Calculations on MgTl<sub>2</sub>Se<sub>4</sub> (R-3m, No. 166) with r2SCAN+D3(BJ) yield an a-axis length of 4.127 Å, a c-axis length of 40.04 Å, a mass per unit volume of 6.317 g/cm3 and a mean distance to the closest neighbouring atom of 2.632 Å.
With PET-OMAD-S (machine-learned potential), we obtain for NaGaGeSe4 (I-4) an elastic stiffness constant C<sub>44</sub> of 8.39 GPa, a max. Γ phonon freq. (computed cell) of 280.1 cm^-1, a ν (Hill average) of 0.349, an isotropic aggregate V<sub>P</sub> of 2.621 km s⁻¹, a polycrystalline shear wave velocity of 1.262 km s⁻¹ and a Debye characteristic temperature from elastic data of 140.0 K.
Calculations on Zr<sub>4</sub>CN<sub>3</sub> (P2/m, No. 10) with GGA-PBEsol yield a Debye characteristic temperature from elastic data of 670.0 K.
With BEEF-vdW, we obtain for Zn4InGaO7 (P63/mmc) (+2.4% biaxial strain in the (0001) plane, other dimensions held) an energy relative to the unstrained structure of 12.82 meV/atom and a mean in-plane stress (negative in compression) of 6.738 GPa.
With rVV10, we obtain for Na<sub>2</sub>LaBiTeS<sub>3</sub> (Pm, No. 6) (under uniaxial strain of +1% in the [001] direction, other dimensions fixed) a calculated smallest direct gap of 1.954 eV.
With r²SCAN, we obtain for TiNiCo<sub>4</sub> (F-43m, No. 216) (remark: doubtful) a net magnetization of 1.04 μB/atom.
With rev-vdW-DF2, we obtain for Li<sub>2</sub>CdGeSe<sub>2</sub>S<sub>2</sub> (P1, No. 1) a conduction-band effective mass of 0.29 mₑ.
With PET-OMat-S (machine-learned potential), we obtain for ZrNi<sub>5</sub>As (P4/mmm, No. 123) a volume per atom of 13.3 Å³/atom.
With PET-MAD-S 1.6 (machine-learned potential), we obtain for Ag2CdSiS3Te (Cm) a Hill shear modulus of 16.29 GPa, a polycrystalline Young's modulus (Hill) of 44.14 GPa, a ν (Hill average) of 0.355, an isotropic aggregate V<sub>P</sub> of 3.805 km s⁻¹, a polycrystalline shear wave velocity of 1.805 km s⁻¹ and a Debye characteristic temperature from elastic data of 209.4 K.
Calculations on BSi2Sb (I-42d) with vdW-DF2 yield a formation energy per atom of 0.21 eV per atom.
With GGA-PBEsol, we obtain for CsKPtH<sub>2</sub> (R3m, No. 160) an elastic stiffness constant C<sub>33</sub> of 24.94 GPa, an elastic stiffness constant C<sub>44</sub> of 4.56 GPa, a ν (Hill average) of 0.351, an isotropic aggregate V<sub>P</sub> of 2.206 km s⁻¹, a polycrystalline shear wave velocity of 1.056 km s⁻¹ and a Debye characteristic temperature from elastic data of 117.4 K.
With MS-B86bl, we obtain for YScAu2Ge2 (P3m1) (+1.6% biaxial strain in the (0001) plane, other dimensions held) an energy relative to the unstrained structure of 8.856 meV/atom and a mean in-plane stress (negative in compression) of 4.701 GPa.
Calculations on VP (I41md) with optPBE-vdW yield a minimum optical phonon frequency ω<sub>min</sub> at the Γ point (imaginary modes negative) of 218.6 cm^-1.
With GGA-PBEsol, we obtain for Ge<sub>2</sub>Pb<sub>5</sub>C (Pmm2, No. 25) a volume per atom of 26.5 Å³/atom.
Calculations on Ca2NiAuN (P4/mmm) with GGA-PBEsol yield a compression modulus of 86 GPa.
With r2SCAN+D3(BJ), we obtain for Ag4SSe (P4mm) a conduction-band effective mass of 0.20 mₑ.